DFT results

Calculations on the bond-breaking step CO2* → CO* + O* on carbon-precovered molybdenum (110), 5.3 C nm⁻² (A = 1.12 nm²) with rev-vdW-DF2 (remark: this method missed its lab check on clean surfaces' barriers; the surface itself rearranges; the layer rearranges into a lower form than its reference; the layer has a lower arrangement that the search missed) yield a reverse reaction barrier with respect to separately adsorbed products of 1.83 eV.